First-principles data

rev-vdW-DF2 gives CH<sub>3</sub>NH<sub>2</sub> adsorbed on the Rh (111) facet a ZPE change on adsorption of 0.08 eV, a q<sub>Bader</sub>(ads) of 0.19 e, a ΔΦ upon adsorption (1 adsorbate per 1.01 nm²) of -1.04 eV and a highest-frequency harmonic mode of the adsorbate of 3387 1/cm.
rev-vdW-DF2 gives CH<sub>3</sub>I adsorption on Ni-terminated δ-Ni<sub>2</sub>Si(100), axes ordered b < a < c a ZPE change on adsorption of 0.02 eV, a q<sub>Bader</sub>(ads) of 0.17 e, a ΔΦ upon adsorption (1 adsorbate per 1.05 nm²) of -0.86 eV and a highest-frequency harmonic mode of the adsorbate of 3108 1/cm.
rev-vdW-DF2 predicts that adsorbed HCN on Si-terminated CoSi<sub>2</sub>(111) has a ZPE change on adsorption of 0.07 eV, a q<sub>Bader</sub>(ads) of -1.50 e, a ΔΦ upon adsorption (1 adsorbate per 1.12 nm²) of -0.19 eV and a highest-frequency harmonic mode of the adsorbate of 2918 1/cm.
rev-vdW-DF2 gives Zn(C<sub>2</sub>H<sub>5</sub>)(acac)(ads) on Cu(111) (acac: acetylacetonate) a ZPE change on adsorption of -0.03 eV, a q<sub>Bader</sub>(ads) of -0.09 e, a ΔΦ upon adsorption (1 adsorbate per 1.41 nm²) of -0.57 eV and a highest-frequency harmonic mode of the adsorbate of 3062 1/cm.
rev-vdW-DF2 gives H<sub>2</sub>O adsorbed on the Mo (111) facet a ZPE change on adsorption of 0.06 eV, a q<sub>Bader</sub>(ads) of -0.05 e, a ΔΦ upon adsorption (1 adsorbate per 1.2 nm²) of -0.12 eV and a highest-frequency harmonic mode of the adsorbate of 3521 1/cm.
rev-vdW-DF2 gives adsorbed SiH<sub>3</sub>OCH<sub>3</sub> on Si-terminated NbSi<sub>2</sub>(10-12) (remark: some starts fell apart, so it may be short-lived) a ZPE change on adsorption of 0 eV, a q<sub>Bader</sub>(ads) of -0.81 e, a ΔΦ upon adsorption (1 adsorbate per 1.53 nm²) of -0.62 eV and a highest-frequency harmonic mode of the adsorbate of 3048 1/cm.
rev-vdW-DF2 gives Al(CH<sub>3</sub>)ClI on the γ-TiAl(110) surface terminated by Al (remark: some starts fell apart, so it may be short-lived) a ZPE change on adsorption of 0 eV, a q<sub>Bader</sub>(ads) of -1.05 e, a ΔΦ upon adsorption (1 adsorbate per 1.37 nm²) of 0.44 eV and a highest-frequency harmonic mode of the adsorbate of 3010 1/cm.
rev-vdW-DF2 predicts that N<sub>2</sub> on tetragonal WSi<sub>2</sub>(112) with Si termination has a ZPE change on adsorption of 0.02 eV, a q<sub>Bader</sub>(ads) of -0.04 e, a ΔΦ upon adsorption (1 adsorbate per 1.24 nm²) of 0.00 eV and a highest-frequency harmonic mode of the adsorbate of 2334 1/cm.
rev-vdW-DF2 predicts that HMe-amd adsorbed on Ru/Si-terminated CsCl-type RuSi(110) (HMe-amd: N,N'-dimethylacetamidine) has a ZPE change on adsorption of 0.04 eV, a q<sub>Bader</sub>(ads) of 0.07 e, a ΔΦ upon adsorption (1 adsorbate per 0.97 nm²) of -1.63 eV and a highest-frequency harmonic mode of the adsorbate of 3111 1/cm.
rev-vdW-DF2 predicts that Sc(N(CH3)2)3 adsorbed on Al/Sc-terminated Al3Sc(111) has a ZPE change on adsorption of 0.05 eV, a q<sub>Bader</sub>(ads) of -0.49 e, a ΔΦ upon adsorption (1 adsorbate per 2.03 nm²) of -0.62 eV and a highest-frequency harmonic mode of the adsorbate of 3003 1/cm.
rev-vdW-DF2 gives HiPr-amd adsorbed on Ni/Si-terminated NiSi(111) (HiPr-amd: N,N'-diisopropylacetamidine) a ZPE change on adsorption of 0.05 eV, a q<sub>Bader</sub>(ads) of -1.37 e, a ΔΦ upon adsorption (1 adsorbate per 1.54 nm²) of -1.00 eV and a highest-frequency harmonic mode of the adsorbate of 3079 1/cm.
rev-vdW-DF2 gives CH3CHCH2 adsorbed on Si-terminated NiSi2(111) a ZPE change on adsorption of 0.05 eV, a q<sub>Bader</sub>(ads) of -1.11 e, a ΔΦ upon adsorption (1 adsorbate per 1.15 nm²) of -0.31 eV and a highest-frequency harmonic mode of the adsorbate of 2991 1/cm.
rev-vdW-DF2 gives AlI3 adsorbed on Al/Co-terminated CoAl(110) (remark: an adsorbate has partly split) a ZPE change on adsorption of 0.01 eV, a q<sub>Bader</sub>(ads) of 0.05 e, a ΔΦ upon adsorption (1 adsorbate per 0.91 nm²) of -0.22 eV and a highest-frequency harmonic mode of the adsorbate of 419 1/cm.
rev-vdW-DF2 gives CH<sub>2</sub>C(OH)CHCO adsorbed on the Ni (111) facet a ZPE change on adsorption of -0.02 eV, a q<sub>Bader</sub>(ads) of -0.69 e, a ΔΦ upon adsorption (1 adsorbate per 0.85 nm²) of -0.54 eV and a highest-frequency harmonic mode of the adsorbate of 3558 1/cm.
rev-vdW-DF2 predicts that MoOI<sub>4</sub> on tetragonal MoSi<sub>2</sub>(112) with Si termination (remark: the surface itself rearranges; some starts fell apart, so it may be short-lived) has a ZPE change on adsorption of 0.01 eV, a q<sub>Bader</sub>(ads) of -1.48 e, a ΔΦ upon adsorption (1 adsorbate per 1.24 nm²) of 0.68 eV and a highest-frequency harmonic mode of the adsorbate of 576 1/cm.
rev-vdW-DF2 predicts that TiCpCl3 adsorbed on N/Ti-terminated TiN(100) has a ZPE change on adsorption of -0.01 eV, a q<sub>Bader</sub>(ads) of -0.85 e, a ΔΦ upon adsorption (1 adsorbate per 1.07 nm²) of 0.28 eV and a highest-frequency harmonic mode of the adsorbate of 3161 1/cm.
rev-vdW-DF2 predicts that adsorbed MoOCl<sub>2</sub> on Si-terminated Mo<sub>5</sub>Si<sub>3</sub>(110) has a ZPE change on adsorption of 0.05 eV, a q<sub>Bader</sub>(ads) of -1.65 e, a ΔΦ upon adsorption (1 adsorbate per 1.01 nm²) of -0.02 eV and a highest-frequency harmonic mode of the adsorbate of 638 1/cm.
rev-vdW-DF2 predicts that AlH(CH3)2 adsorbed on Al/Ir-terminated IrAl(110) (remark: a bond is so stretched that an adsorbate may be little more than its pieces) has a ZPE change on adsorption of 0.03 eV, a q<sub>Bader</sub>(ads) of 0.46 e, a ΔΦ upon adsorption (1 adsorbate per 1.02 nm²) of -0.07 eV and a highest-frequency harmonic mode of the adsorbate of 2983 1/cm.
rev-vdW-DF2 gives Al(N(CH3)2)2Cp adsorbed on Al-terminated θ-CuAl2(001) a ZPE change on adsorption of 0.07 eV, a ΔΦ upon adsorption (1 adsorbate per 1.83 nm²) of -0.33 eV and a highest-frequency harmonic mode of the adsorbate of 3125 1/cm.
rev-vdW-DF2 gives cyclo[C(CHCH<sub>3</sub>)CHCHCHCH](ads) on Ir(111) a ZPE change on adsorption of 0.03 eV, a q<sub>Bader</sub>(ads) of -0.13 e, a ΔΦ upon adsorption (1 adsorbate per 1.03 nm²) of -1.27 eV and a highest-frequency harmonic mode of the adsorbate of 3102 1/cm.
rev-vdW-DF2 predicts that cymene adsorbed on Ru(10-11) (cymene: p-cymene) has a ZPE change on adsorption of -0.09 eV, a q<sub>Bader</sub>(ads) of -0.34 e, a ΔΦ upon adsorption (1 adsorbate per 1.59 nm²) of -0.92 eV and a highest-frequency harmonic mode of the adsorbate of 3052 1/cm.
rev-vdW-DF2 gives adsorbed Al(C<sub>2</sub>H<sub>5</sub>)<sub>2</sub>F on Al-terminated Al<sub>3</sub>Ta(110) a ZPE change on adsorption of 0 eV, a q<sub>Bader</sub>(ads) of -0.94 e, a ΔΦ upon adsorption (1 adsorbate per 1.4 nm²) of -0.17 eV and a highest-frequency harmonic mode of the adsorbate of 2995 1/cm.
rev-vdW-DF2 gives CH3OH adsorbed on Si-terminated TaSi2(10-12) a ZPE change on adsorption of 0.05 eV, a q<sub>Bader</sub>(ads) of -0.04 e, a ΔΦ upon adsorption (1 adsorbate per 1.53 nm²) of -0.56 eV and a highest-frequency harmonic mode of the adsorbate of 3501 1/cm.
rev-vdW-DF2 predicts that Zn(C<sub>2</sub>H<sub>5</sub>)(acac)(ads) on Co(0001) (acac: acetylacetonate) (remark: a bond is so stretched that an adsorbate may be little more than its pieces; some starts fell apart, so it may be short-lived) has a ZPE change on adsorption of -0.1 eV, a q<sub>Bader</sub>(ads) of -0.86 e, a ΔΦ upon adsorption (1 adsorbate per 1.33 nm²) of -0.71 eV and a highest-frequency harmonic mode of the adsorbate of 3054 1/cm.